{"formula": "Ru(0001)-(2×2) with 0.25 ML of O in hcp sites", "case": "surface Ru atom (bonded to O and 9 Ru, and to Cl of the adsorbate; 1.1 Å below the adsorbate-free surface's top heavy atom; one of 5 alike) beside reacted Cl2 (split into 2 × Cl (on Ru)), surface coverage 0.99 nm⁻²", "xc": "r2SCAN ΔSCF on r2SCAN+rVV10 geometries", "remark": "other products may be lower", "Ru 3d5/2 XPS peak position on a Fermi-referenced binding-energy scale calibrated with one measured line [eV]": 280.23, "Ru 3d5/2 BE shift from the substrate signal [eV]": 0.23, "initial-state contribution to the substrate-referenced ruthenium 3d5/2 binding-energy shift [eV]": 0.28, "ΔBE_final(Ru 3d5/2) vs. substrate peak [eV]": -0.05}
{"formula": "bare (110) face of RuAl", "case": "surface Ru atom (bonded to 6 Al and 4 Ru, and to O of the adsorbate; level with the adsorbate-free surface's top heavy atom) beside intact adsorbed CF3COOH, surface coverage 1.00 nm⁻²", "xc": "RPBE ΔSCF on r2SCAN+rVV10 geometries", "remark": "its lab check passed, but had no case like this; its calibration, in a metal, may not carry over", "Ru 3d5/2 XPS peak position on a Fermi-referenced binding-energy scale calibrated with one measured line [eV]": 278.68}